Computed values

compound	symmetry	theory	mean atomic volume [Å^3/atom]
Al2BAs3	Imm2, No. 44	PBEsol	19.5
BaSr2Pd2Cd2	C2/c, No. 15	r2SCAN	30.2
Au4In4TeSe7	Pm, No. 6	PBEsol	28.4
silicon ditelluride	C2/c, No. 15	PET-OMat-S+D3(BJ) (machine-learned potential)	32.7
Mg2TiCuZn2CdSi2	Amm2, No. 38	r2SCAN	16.3
Zr6AuAg	I4/mmm, No. 139	EAM (force field)	22.2
Co2Pt3Cu	P4/mmm	EAM (force field)	12.9
Rh5PtNi2	Cm, No. 8	PET-OMat-S (machine-learned potential)	13.6